Calculated properties

Compound, Case, Method, Result
the second transition state in the aqueous oxidation of the Si-Si bond of Si(OH)F2-SiH3 (a cluster model of silicon) by H2O2, "3 further explicit waters, etchant at 1 mol/L, multistep oxidation; at this point: Si-O forms, Si-Si breaks, O-O breaks and H transfer", ωB97M-V/SMD//B3LYP-D4, Si-Si Wiberg bond order (bond to the leaving group) 0.67; intrinsic atomic orbital charge on the central Si 1.70 e; intrinsic atomic orbital charge on the leaving Si 0.28 e
"the intermediate in the aqueous oxidation of the Si-Si bond of SiHF-Si on an edge of a ten-atom cage cut from silicon and capped with H, as on a (100) face (a cluster model of silicon) by H2O2", "3 further explicit waters, etchant at 1 mol/L, multistep oxidation; at this point: adduct", ωB97M-V/SMD//B3LYP-D4, Si-Si Wiberg bond order (bond to the leaving group) 0.91; intrinsic atomic orbital charge on the central Si 0.81 e; intrinsic atomic orbital charge on the leaving Si -0.01 e; Si-O Wiberg bond order (new bond) 0.40